Q: What does DFT (PBEsol) give for a neutral missing arsenic atom (v_As) (next to 2 As, 1 Cd and 1 Zn) in ordered Zn₀.₇₅Cd₀.₂₅As₂ in C222, #21 (24-atom cell, from the pure elements)?
A: The E_f is 1.4 eV.